{"formula": "Ta2O5 model cluster TaO(OH)2-OTaO(OH)2 at the third transition state of its tantalum–oxygen bond cleavage by H3PO4 in aqueous medium", "case": "4 further explicit waters, etchant at 1 mol/L, a path on which the metal first binds the new group; at this point: H transfer", "xc": "B3LYP-D4/C-PCM", "length of the Ta–O bond to the leaving group [angstrom]": 2.029, "magnitude of the imaginary vibrational frequency [1/cm]": 770}
{"formula": "Ta2O5 model cluster TaO(OH)2-OTaO(OH)2 at the third transition state of its tantalum–oxygen bond cleavage by HF in aqueous medium", "case": "4 further explicit waters, etchant at 1 mol/L, a path on which the metal first binds the new group; at this point: Ta-O breaks", "xc": "B3LYP-D4/C-PCM", "remark": "the vibrations don't confirm a saddle", "length of the Ta–O bond to the leaving group [angstrom]": 3.120, "magnitude of the imaginary vibrational frequency [1/cm]": 18}